Simulation summary

O vacancy in the vicinity of the a-InGaZn4O7/a-Al2O3 interface, 0.4 Å into the a-Al2O3 from interface 2 by HISS (remark: one site in one model; one charge is only metastable; the defect moves or rebonds away from this site; a lower state of another sort isn't counted; an unsure charge correction; a lower structure may be missing; the same calculation in HSE06 missed its lab check) → trap energy ET − EV for the +2/+1 transition, with respect to the a-InGaZn4O7 valence band 5.32 eV, trap energy ET − EV for the +2/0 transition, with respect to the a-InGaZn4O7 valence band 4.16 eV
substitutional N on an O site near the amorphous HfO2/amorphous InGaZn4O7 interface, distance to interface 2 = 6.5 Å, in a-InGaZn4O7, nearest neighbors 1 × Ga, 1 × In, 2 × Zn by DFT-r2SCAN (remark: one site in one model; the glass itself may hold the carrier; includes a wider rearrangement of the stack; not converged with the cell's size; an unsure charge correction; the same calculation in HSE06 missed its lab check) → trap energy ET − EV for the +5/-1 transition, with respect to the a-InGaZn4O7 valence band 0.94 eV